Computed values

Q: What does r²SCAN+rVV10 give for AlMe3 adsorbed on a free monolayer of WS2 (coverage 0.72 per nm², intact)?
A: The shortest bond from adsorbate Al to surface S is 2.86 Å.

Q: What does r²SCAN+rVV10 give for AlMe3 adsorbed on a free monolayer of MoS2, with one top S in 16 missing (0.72 intact molecules per nm²)?
A: The shortest bond from adsorbate Al to surface S is 2.68 Å and the largest change in Al-C bond length on adsorption is 0.017 Å.

Task: estimate the r²SCAN+rVV10 result for AlCl3 on Ge(100)-(2×1) bearing a SH–H pair on every dimer in the same-side (non-alternating) arrangement along the row (0.78 intact molecules per nm²).
Answer: shortest bond from adsorbate Al to surface S 2.37 Å, shortest hydrogen bond (S-H···Cl, from the surface's H to the acceptor) 2.43 Å and largest change in Al-Cl bond length on adsorption 0.068 Å